r2SCAN+rVV10 gives a 6-atom Fe cluster on hydroxylated monoclinic HfO2(-111), with 2.3 terminal OH and 2.3 bridging OH per nm² (lowest heaped or upright form) a smallest Fe-Fe separation within the cluster of 2.31 Å, a shortest bond length to surface O of 2.01 Å, a Bader net charge on the supported cluster (positive = electron-deficient) of 0.39 e, a Hirshfeld net spin population N↑ − N↓ of the cluster of 20.0 μ_B and a cluster adhesion energy referenced to the unrelaxed gas-phase cluster in its supported shape (positive means bound) of 4.42 eV.